Calculated properties

Sr2LaAu [Amm2] was studied in r²SCAN, where its closest La–Au contact distance equals 3.07 Å and its closest Sr–Au contact distance equals 3.26 Å.